First-principles data

At the r2SCAN level, SrTiGe₂O₇ [C2] (remark: signs depend on the cell's orientation) shows a second-harmonic coefficient (d14) of -2.96 pm/V, a second-harmonic coefficient (d23) of 2.87 pm/V, a second-harmonic coefficient (d22) of -0.83 pm/V and a second-harmonic coefficient (d16) of -0.23 pm/V. At the r2SCAN level, CrH2 [I4/mmm] shows a mean phonon frequency (Cr) of 195 cm-1 and a mean phonon frequency (H) of 1039 cm-1. According to r2SCAN, orthorhombic Cu₂ZnGeS₄ has a vibrational free energy (50 K) of 39 meV/atom, a vibrational free energy (100 K) of 36 meV/atom, a vibrational free energy (200 K) of 20 meV/atom, a vibrational free energy (298 K) of -7 meV/atom, a vibrational free energy (600 K) of -128 meV/atom and a vibrational free energy (1000 K) of -348 meV/atom. According to r2SCAN, In₂Ga₃P₃S₃ [Pmm2] (T = 600 K) has a frequency below which heat is carried (50%) of 59 cm-1 and a frequency below which heat is carried (90%) of 153 cm-1. According to HSE06 + spin-orbit coupling, hole transport in NaLiSi₂O₅·2H₂O [C2/c] has a Seebeck coefficient at 600 K (doping 1e+18 per cm³) of 800 μV/K, a Seebeck coefficient at 600 K (doping 1e+19 per cm³) of 601 μV/K, a Seebeck coefficient at 600 K (doping 1e+20 per cm³) of 403 μV/K and a Seebeck coefficient at 600 K (doping 1e+21 per cm³) of 205 μV/K. According to r2SCAN, SrSi₆N₈ [Imm2] has a mean on site force constant (Sr) of 51 N/m, a mean on site force constant (Si) of 558 N/m and a mean on site force constant (N) of 421 N/m. At the r²SCAN+rVV10 level, K₂NaGaP₂ [Ibam] (T = 300 K) shows a lattice thermal conductivity (a) of 2.5 W/(m K), a lattice thermal conductivity (b) of 1.7 W/(m K) and a lattice thermal conductivity (c) of 3.6 W/(m K). According to r2SCAN, MgGa2 [P63/mmc] has a highest mode slope of 5.8 cm-1/GPa, a highest mode Gruneisen parameter of 1.57, a least Gruneisen parameter of modes from 50 cm-1 of 1.0 and a bulk modulus of 61 GPa.